Simulation summary

bare Si(111), with adatoms and rest atoms (2×2), surface Si atom (bonded to 3 Si, and to C of the adsorbate; 0.1 Å above the adsorbate-free surface's top heavy atom) beside reacted CO (inserted into a surface Si-Si bond), at a coverage of 0.65/nm² by r²SCAN+rVV10 (remark: the real surface's full reconstruction is left out; other products may be lower) -> shortest Si–Si bond 2.40 Å, maximum Si–Si bond length 2.48 Å, bond length between surface Si and adsorbate C 2.05 Å
clean C54-TiSi2(001) slab, surface Si atom (bonded to 2 Si and 3 Ti, and to S of the adsorbate; 0.1 Å below the adsorbate-free surface's top heavy atom) beside reacted SF4 (split into S (on Si and Ti), 3 × F (on Ti) and F (on Si and Ti)), at a coverage of 0.64/nm² by r²SCAN+rVV10 (remark: the thin slab distorts; the surface is metastable, as it has a lower form; other products may be lower) -> shortest Si–Si bond 2.40 Å, maximum Si–Si bond length 2.45 Å, shortest Si–Ti bond length 2.53 Å, longest Si–Ti bond length 2.63 Å, bond length between surface Si and adsorbate S 2.23 Å